DFT results

Crystal & Symmetry & Method & Elastic Debye temperature [K] \\
\hline
ZrAsSe & Immm & GGA-PBEsol & 387.7 \\
monoclinic AgInSe$_{2}$O$_{8}$ & C2/m & GGA-PBEsol & 268.8 \\
tetragonal InSb$_{2}$O$_{4}$Br & P4/mmm & GGA-PBEsol & 330.0 \\
rhombohedral Ba$_{2}$NiCd & R3m & GGA-PBEsol & 91.17 \\
GaAl4N5 & I-4 & SevenNet-l3i5 (machine-learned potential) & 800.2 \\
IrGe2 & I4/mcm & PET-OMat-S (machine-learned potential) & 280.4 \\
Sc2Ga2AlN5 & R3m & GGA-PBEsol & 744.9 \\
ScSbO3 & R3m & GGA-PBEsol & 361.4 \\